{"compound": "monoclinic Ag2CuSbS3", "space_group": "Cc", "method": "r²SCAN+rVV10", "magnetic moment [μB/atom]": 0.00}
{"compound": "ilmenite-type CuVO3", "space_group": "R-3", "method": "PBE", "magnetic moment [μB/atom]": 0.00}